DFT results

According to DFT-PBEsol, Sr2Cu2Hg [R-3m, #166] has a density of 6.30 g/cm³ and a states at Fermi level of 0.60 per eV per atom.